Calculated properties

Crystal  Space group  Case  Method  N(E) within ~0.2 eV of E_F [states/eV per atom]  Mean Fermi velocity ⟨v_F⟩ [10⁵ m/s]
PtSi  Pm-3m  fixed RuSi cell  PBEsol  0.262  11.25